At the DFT (PBEsol) level, Sr2AgAl (Amm2) shows a VRH Poisson's ratio of 0.361, a speed of sound (longitudinal, polycrystalline) of 3.169 km/s, a transverse elastic wave velocity in the polycrystal of 1.478 km/s and a Debye temperature from elastic constants of 156.9 K.

At the DFT (PBEsol) level, SrCaSn (F-43m) shows a VRH Poisson's ratio of 0.250, a speed of sound (longitudinal, polycrystalline) of 3.862 km/s, a transverse elastic wave velocity in the polycrystal of 2.229 km/s and a Debye temperature from elastic constants of 219.2 K.

At the optPBE-vdW level, MgTiCu4 (F-43m) shows a VRH Poisson's ratio of 0.299, a speed of sound (longitudinal, polycrystalline) of 5.315 km/s, a transverse elastic wave velocity in the polycrystal of 2.847 km/s and a Debye temperature from elastic constants of 391.6 K.

At the r2SCAN meta-GGA level, VFe3Se4 (P-43m, No. 215) (remark: doubtful) shows a VRH Poisson's ratio of 0.280, a speed of sound (longitudinal, polycrystalline) of 3.348 km/s, a transverse elastic wave velocity in the polycrystal of 1.851 km/s and a Debye temperature from elastic constants of 218.3 K.